Calculated properties

We ran SevenNet-l3i5+D3(BJ) (machine-learned potential) on tetragonal ZrSrO₃ and found that its formation energy per atom is -3.32 eV/atom. In the lab, ZrSrO3 (Pnma) shows a formation enthalpy of -1767.3 kJ/mol (298 K).
When the (110) surface of Ru2PtNi (space group Pmmm) (6.5 Å film) is calculated with optB88-vdW, the E_vac − E_F is 5.23 eV.